A neutral sulfur vacancy (site 1 of 6) in PtSnHfS6 in P3m1 (vs. pure elements, 36 atoms/cell) was studied in r2SCAN+D3(BJ), where its formation energy E_f equals 2.50 eV.
A neutral magnesium vacancy in Cd2MgSeTe2 in C2 (vs. pure elements, 24 atoms/cell) was studied in HSE (remark: doubtful: it includes the strain energy of another functional's geometry), where its formation energy E_f equals 3.91 eV.